r2SCAN molecular dynamics gives one impact of a neutral 35 eV Ar atom on rearranged form of bare β-Si3N4(0001) (incident along the normal, aimed at a point 0.1 Å from the highest Si atom, on a line that passes 0.10 Å from Si 0.6 Å below the top and 1.66 Å from N at the top, slab at 0 K, depths below the host's highest atom, negative above it) (remark: one trajectory, not a mean) a distance from the projectile to its nearest atom (at 50.3 fs) of 2.78 Å, a distance from the projectile to its nearest atom (at 70.6 fs) of 3.21 Å, a distance from the projectile to its nearest atom (at 90.8 fs) of 3.24 Å and a distance from the projectile to its nearest atom (at 110 fs) of 3.52 Å.
r2SCAN molecular dynamics gives one impact of a neutral 25 eV Ar atom on clean TiN(100) (normal incidence, on a line 1.08 Å from N at the top and 1.12 Å from Ti 0.2 Å below the top, slab at 0 K, depth measured down from the highest host atom, negative above it) (remark: one trajectory, not a mean) a distance from the projectile to its nearest atom (at 38.5 fs) of 1.96 Å, a distance from the projectile to its nearest atom (at 65.5 fs) of 2.44 Å, a distance from the projectile to its nearest atom (at 88 fs) of 2.84 Å, a distance from the projectile to its nearest atom (at 107.6 fs) of 3.04 Å, a distance from the projectile to its nearest atom (at 140.7 fs) of 3.26 Å and a distance from the projectile to its nearest atom (at 158.7 fs) of 3.40 Å.
r2SCAN molecular dynamics predicts that one impact of a neutral 50 eV Ar atom on clean MgO(100) (normal-incidence trajectory aimed 0.1 Å off the highest atom (O), 0.09 Å from O at the top and 0.10 Å from Mg at depth 2.1 Å below the top, slab at 0 K, depths from the highest host atom, positive downward) (remark: one trajectory, not a mean) has a distance from the projectile to its nearest atom (at 0.8 fs) of 3.52 Å, a distance from the projectile to its nearest atom (at 5 fs) of 2.87 Å, a distance from the projectile to its nearest atom (at 9.2 fs) of 2.23 Å, a distance from the projectile to its nearest atom (at 13.5 fs) of 1.65 Å, a distance from the projectile to its nearest atom (at 18.6 fs) of 1.36 Å and a distance from the projectile to its nearest atom (at 27.3 fs) of 1.49 Å.
r2SCAN molecular dynamics predicts that one impact of a neutral 50 eV Ne atom on pristine monoclinic HfO₂(1̄11) (θ = 0° from the surface normal, impact parameter b = 0.80 Å (O, depth 1.2 Å) and 1.59 Å (Hf, depth 1.2 Å), T_slab = 0 K, depth = 0 at the topmost host atom, negative above) (remark: one trajectory, not a mean) has a distance from the projectile to its nearest atom (at 0.6 fs) of 3.34 Å, a distance from the projectile to its nearest atom (at 3.6 fs) of 2.90 Å, a distance from the projectile to its nearest atom (at 6.5 fs) of 2.42 Å, a distance from the projectile to its nearest atom (at 9.5 fs) of 1.83 Å, a distance from the projectile to its nearest atom (at 12.7 fs) of 1.35 Å and a distance from the projectile to its nearest atom (at 14.1 fs) of 1.27 Å.